Simulation summary

## surface reaction SiH3CH2CHCH2* → SiH2CH2CHCH2* + H* on the Ni-terminated δ-Ni2Si(100) surface (axes b < a < c)
harmonic transition-state theory on r2SCAN+rVV10//rev-vdW-DF2 results
remark: the same calculation in rev-vdW-DF2 missed its lab check on barriers; it probably has a faster way to split
log10(k1/s⁻¹), forward step, T = 200 °C: 13.0
log10(k1/s⁻¹), forward step, T = 300 °C: 13.1
log10(k1/s⁻¹), forward step, T = 400 °C: 13.1
lg(k_rev/s⁻¹) at 300 °C, site-normalised, unit coverages: 10.6
base-10 logarithm of the reactive sticking coefficient at 300 °C: 0.0

## tetragonal P42/nmc ZrO2 with N occupying 6.25% of anion sites and compensating V_O on 3.12% of O sites, Zr32O58N4 supercell, cell shape and volume relaxed to zero stress
PBEsol results
remark: not checked against measurements
⟨ε∞⟩: 5.84

## amorphous In-Ga-Zn oxide (In:Ga:Zn = 1:4:1), Ga atom (bonded to 4 O; 2.46 Å from the defect) at an O vacancy holding two H (charge 0; as two H on metals; the missing O was bonded to 1 In and 2 Ga; nearest metals Ga at 2.1 Å, Ga at 2.4 Å, In at 2.5 Å, Ga at 2.9 Å and Ga at 3.3 Å)
LAK on r2SCAN geometries results
remark: such values missed their lab check; a learned potential made the glass
nuclear quadrupole coupling constant C_Q of ⁷¹Ga: 27.2 MHz

## AlCl on Al/Ir-terminated IrAl(110)
r2SCAN+rVV10//rev-vdW-DF2 results
remark: the same calculation in rev-vdW-DF2 missed its lab check
E_ads (negative if bound): -3.93 eV
formation energy (reference species: Al(s), HCl(g), H2(g)): -3.16 eV

## reaction Si(SiH3)F3(g) + e⁻ → SiF3⁻(g) + SiH3⁺(g) + e⁻
B2GP-PLYP-D3(BJ)//ωB97X-D3(BJ) results
remark: not checked against measurements
Eth (thermochemical, 0 K): 9.20 eV

## TiAlN2 (space group I41/amd), Si on Al's site, an ordered alloy
r2SCAN results
remark: not checked against measurements
Si impurity formation energy, referenced to bulk Si and bulk Al: 2.55 eV

## Σ7 (321)[-111] symmetric tilt grain boundary in bcc W, pulled along its normal at 0 K with the lateral lattice held, 60-site bicrystal 5.5 Å across at its narrowest with boundaries 13 Å apart, 520 eV cutoff, strain counted from the clean bicrystal's length
r2SCAN results
remark: not fully relaxed
largest void radius at 12% strain (measured to the nearest nucleus): 2.7 Å
largest lateral slip between neighbouring atoms (at 12% strain): 1.3 Å

## ZnCl2* → ZnCl* + Cl* on Ni(111)
optB88-vdW//rev-vdW-DF2 results
remark: the same calculation in rev-vdW-DF2 missed its lab check
forward activation barrier from the adsorbed reactant: 0.06 eV
transition-state energy relative to the gas-phase reactant: -1.69 eV

## the gas-phase dissociative ionization e⁻ + RhCp(C4H6) → Rh(C4H6) + Cp⁺ + 2 e⁻, ligand: butadiene
ωB97M-V//ωB97X-D3(BJ) results
remark: not checked against measurements
Eth (thermochemical, 0 K): 12.57 eV

## gaseous Zr(NMe2)3(OtBu)
PBE0-D3(BJ) results
μ: 0.48 D
HOMO level: -5.86 eV
calculated energy difference between the LUMO and the HOMO: 5.53 eV
zero-point energy (ZPE): 967.5 kJ/mol
standard entropy S° at 298 K: 673 J/(mol K)
wavenumber of the strongest IR-active mode in the harmonic approximation: 2962 cm-1

## gas-phase dissociation IrCp(CO)(PF3)⁺ → IrCp(CO)⁺ + PF3
ωB97M-V//ωB97X-D3(BJ) results
remark: not checked against measurements
dissociation energy D_0: 2.43 eV

## β-Ga2O3 (110) twin boundary
HSE06 results
remark: from thin grains and few k-points, so it can be tenths of an eV off; a lower structure may exist
calculated electronic band gap: 3.97 eV
position of the highest occupied level relative to the bulk valence band edge: 0.16 eV
energy of the lowest empty state relative to the bulk conduction-band edge: -0.03 eV

## CH3CNCH3 adsorbed on Al/Rh-terminated RhAl(110)
rev-vdW-DF2 results
minimum bond length from adsorbed-species carbon to surface rhodium: 2.03 Å
minimum bond length from adsorbed-species nitrogen to surface aluminum: 1.97 Å
minimum bond length from adsorbed-species nitrogen to surface rhodium: 2.37 Å
intramolecular C–C bond length of the adsorbed species: 1.50 Å
longest carbon-nitrogen bond length in the adsorbate: 1.47 Å

## the reaction Ni(iPr-amd)* + H* → Ni* + HiPr-amd* on Al/Ni-terminated NiAl(110), HiPr-amd: N,N'-diisopropylacetamidine, iPr-amd: N,N'-diisopropylacetamidinate
harmonic transition-state theory on rev-vdW-DF2 results
remark: this method missed its lab check on barriers; the saddle is only one stage's, and another may be higher; a much lower path may exist; DFT didn't follow the whole path
log10 of the forward rate constant in s⁻¹ at 200 °C, per site at unit coverages: -1.8
log10 of the forward rate constant in s⁻¹ at 300 °C, per site at unit coverages: 0.8
log10 of the forward rate constant in s⁻¹ at 400 °C, per site at unit coverages: 2.7
lg(k_rev/s⁻¹) at 300 °C, site-normalised, unit coverages: 5.6

## ruthenium thermal ALD on Ru(0001), metal precursor [RuCl2(CO)3]2, co-reactant CH3CH(CH3)OH, doses: 10 Pa for 2 s then 100 Pa for 10 s, with 5 s purges
a mean-field microkinetic model on optB88-vdW//rev-vdW-DF2 (worse than guessing on published processes) results
remark: this model missed its lab check; the model has no sink for the precursor's carbon, so any that stays limits growth; no growth of Ru; that may be false, as this functional puts deposition too far uphill
net Ru gain per ALD cycle at a substrate temperature of 100 °C: 0.00 atoms/nm²
net Ru gain per ALD cycle at a substrate temperature of 200 °C: 0.00 atoms/nm²

## removal of one oxygen atom from an isolated SbOCl3 molecule to leave SbCl3
B2GP-PLYP-D3(BJ)//ωB97X-D3(BJ) results
remark: not checked against measurements
bond dissociation energy at 0 K: 2.28 eV